Computed values

[r²SCAN] Ti3WRu3Co (P4mm): compression modulus = 234 GPa
[PET-OMat-S (machine-learned potential)] Ru3 Ti1 (Imm2): compression modulus = 219 GPa